Calculated properties

With rVV10, we obtain for ordered GeS₀.₂₅Se₀.₇₅ (Pm) (remark: doubtful: it includes the strain energy of another functional's geometry) a ΔH_f of -0.3 eV atom⁻¹.